First-principles data

compound & symmetry & system & theory & remark & result \\
\hline
TiSnS4 & P3m1 & at 2 GPa & GLLB-SC & - & direction-averaged hole mass m$_h$ (harmonic mean) 0.654 mₑ \\
PbZnTe$_2$ & No. 156 & - & PBE+D3 & - & direction-averaged hole mass m$_h$ (harmonic mean) 0.341 mₑ \\
In$_5$GaTe$_2$Se$_4$ & - & two-dimensional structure, -1.5% biaxial strain in its plane & PBEsol & - & direction-averaged hole mass m$_h$ (harmonic mean) 0.222 mₑ; strain energy 4.155 meV atom⁻¹; mean in-plane 2D stress (positive = tensile) -1.093 N/m \\
GeSiC$_2$ & No. 115 & -0.75% biaxial strain in the (001) plane & GFN1-xTB (tight binding) & - & direction-averaged hole mass m$_h$ (harmonic mean) 0.661 mₑ; strain energy 1.360 meV atom⁻¹; mean in-plane normal stress in the tension-positive convention -2.470 GPa \\
PbWO4 & I41/amd & - & PBE & - & direction-averaged hole mass m$_h$ (harmonic mean) 0.815 mₑ; Hill shear modulus 16.83 GPa; Hill Young's modulus E$_H$ 46.20 GPa; elastic constant C$_{11}$ 98.20 GPa; elastic constant C$_{12}$ 25.18 GPa \\
rhombohedral lanthanum gallium oxide & No. 167 & +1.5% biaxial strain in the (0001) plane & PBEsol & doubtful & direction-averaged hole mass m$_h$ (harmonic mean) 1.276 mₑ \\
CdAgPO$_4$ & No. 63 & - & PBEsol & - & direction-averaged hole mass m$_h$ (harmonic mean) 1.469 mₑ \\
KLaHf2S6 & P4/mmm & - & PBE & - & direction-averaged hole mass m$_h$ (harmonic mean) 0.731 mₑ \\
cubic zirconium(IV) oxide & - & - & PBE & - & direction-averaged hole mass m$_h$ (harmonic mean) 0.716 mₑ \\
α-gallium(III) phosphate & No. 152 & +1.2% biaxial strain in the (0001) plane & LDA & doubtful & direction-averaged hole mass m$_h$ (harmonic mean) 5.464 mₑ \\
HfTi$_3$O$_8$ & No. 65 & - & PBE & - & direction-averaged hole mass m$_h$ (harmonic mean) 2.511 mₑ \\
lead metatantalate & No. 62 & +1.6% uniaxial strain along [001] & PBEsol & doubtful & direction-averaged hole mass m$_h$ (harmonic mean) 0.920 mₑ \\